* rhombohedral ErHCl (space group R-3m, #166): r2SCAN+rVV10 square root of the per-axis mean-square displacement (MSD) of Er at 298 K 0.086 Å, square root of the per-axis mean-square displacement (MSD) of H at 298 K 0.142 Å, square root of the per-axis mean-square displacement (MSD) of Cl at 298 K 0.102 Å
* Heusler Rh2MnGe: r²SCAN square root of the per-axis mean-square displacement (MSD) of Rh at 298 K 0.068 Å, square root of the per-axis mean-square displacement (MSD) of Mn at 298 K 0.067 Å, square root of the per-axis mean-square displacement (MSD) of Ge at 298 K 0.071 Å
* Sr2(O2)F2 (space group C2/m): r²SCAN square root of the per-axis mean-square displacement (MSD) of Sr at 298 K 0.083 Å, square root of the per-axis mean-square displacement (MSD) of O at 298 K 0.100 Å, square root of the per-axis mean-square displacement (MSD) of F at 298 K 0.107 Å
* ZrPtAl (space group P-62m): r²SCAN square root of the per-axis mean-square displacement (MSD) of Zr at 298 K 0.074 Å, square root of the per-axis mean-square displacement (MSD) of Pt at 298 K 0.073 Å, square root of the per-axis mean-square displacement (MSD) of Al at 298 K 0.077 Å
* monoclinic Ca4Te2SeS (space group P2/m, #10): r2SCAN+rVV10 square root of the per-axis mean-square displacement (MSD) of Ca at 298 K 0.100 Å, square root of the per-axis mean-square displacement (MSD) of Te at 298 K 0.093 Å, square root of the per-axis mean-square displacement (MSD) of Se at 298 K 0.092 Å, square root of the per-axis mean-square displacement (MSD) of S at 298 K 0.096 Å
* orthorhombic Ba3MgGeN4 (space group Pnna, #52): r²SCAN square root of the per-axis mean-square displacement (MSD) of Ba at 298 K 0.100 Å, square root of the per-axis mean-square displacement (MSD) of Mg at 298 K 0.083 Å, square root of the per-axis mean-square displacement (MSD) of Ge at 298 K 0.075 Å, square root of the per-axis mean-square displacement (MSD) of N at 298 K 0.100 Å
* rhombohedral In2AlMoO6 (space group R3, #146): r2SCAN+U square root of the per-axis mean-square displacement (MSD) of In at 298 K 0.062 Å, square root of the per-axis mean-square displacement (MSD) of Al at 298 K 0.062 Å, square root of the per-axis mean-square displacement (MSD) of Mo at 298 K 0.054 Å, square root of the per-axis mean-square displacement (MSD) of O at 298 K 0.070 Å
* Sr2RhRuO6 (space group R-3): r²SCAN square root of the per-axis mean-square displacement (MSD) of Sr at 298 K 0.081 Å, square root of the per-axis mean-square displacement (MSD) of Rh at 298 K 0.051 Å, square root of the per-axis mean-square displacement (MSD) of Ru at 298 K 0.051 Å, square root of the per-axis mean-square displacement (MSD) of O at 298 K 0.092 Å